Computed values

Calculations on Dy₂MgTiO₆ (#14) with r2SCAN+rVV10 yield a formation energy of -3.69 eV/atom.